Calculated properties

When the reaction H2O(g) → OH* + H* (dissociative adsorption; OH goes to the Si adatom and H to the Si rest atom) at an adatom and the nearest rest atom (bare Si and bare Si) on clean Si(111)-2×2 with adatoms (computational cell spanning 1.54 nm^2) is calculated with transition-state theory on RPBE//r2SCAN+rVV10 (remark: r2SCAN+rVV10 missed its lab check on barriers), the log10 of the reaction rate per free site (s⁻¹) from the gas phase at 1 Torr and 400 °C is 0.7, the log10 of the reaction rate per free site (s⁻¹) from the gas phase at 1 Torr and 600 °C is 1.1, the log10 of the reaction rate per free site (s⁻¹) from the gas phase at 1 Torr and 800 °C is 1.4 and the log10 of the reaction rate per free site (s⁻¹) from the gas phase at 1 Torr and 1000 °C is 1.6.
When the etch step (*O)SiF3 + HCl(g) → *OH + SiClF3(g) (HCl breaking the last Si-O back bond; once the site has reacted with 1 HF) on a-SiO<sub>2</sub> with 4.1 F atoms/nm² (reacting Si initially has nearest neighbors F at 1.56, 1.57 and 1.57 Å and O at 1.61 Å and loses its bond to the one at 1.61 Å, 1.45 nm² cell) is calculated with transition-state theory on HSE06-D3(BJ)//r2SCAN+rVV10 with a CCSD(T) cluster correction (remark: r2SCAN+rVV10 missed its lab check on barriers; one patch of a glass that a learned potential made; one site of one small amorphous model; the surface is metastable, as it has a lower form), the log10 of the reaction rate per free site in s⁻¹ from the gas phase at 1 Torr and 25 °C is -21.8, the log10 of the reaction rate per free site in s⁻¹ from the gas phase at 1 Torr and 250 °C is -11.4, the log10 of the reaction rate per free site in s⁻¹ from the gas phase at 1 Torr and 600 °C is -5.8 and the log10 of the rate constant in s⁻¹ for passage from the adsorbed state through the TS at 25 °C is -15.1.
We ran transition-state theory on HSE06-D3(BJ)//r2SCAN+rVV10 on the etch step (*Ge)2GeCl2 + Cl2(g) → (*Ge)GeCl3 + *GeCl (Cl2 breaking the Ge-Ge back bond; once the site has reacted with 1 Cl2) on Cl-terminated Si<sub>0.5</sub>Ge<sub>0.5</sub>(100)-(2×1) surface with one Cl per dimer atom (at a site where one Ge atom starts bonded to Cl at 2.14, Cl at 2.25, Ge at 2.43, Ge at 2.53 Å, 1.22 nm² cell) (remark: r2SCAN+rVV10 missed its lab check on barriers; a lower path may exist; includes the strain of a crowded layer; one random arrangement of the alloy) and found that its log10 of the reaction rate per free site (s⁻¹) from the gas at 1 Torr and 25 °C is -3.8, its log10 of the reaction rate per free site (s⁻¹) from the gas at 1 Torr and 250 °C is -1.1, its log10 of the reaction rate per free site (s⁻¹) from the gas at 1 Torr and 600 °C is 0.4, its lg(k/s⁻¹) at 25 °C, reactant already adsorbed is 2.8 and its lg(k/s⁻¹) at 250 °C, reactant already adsorbed is 6.5.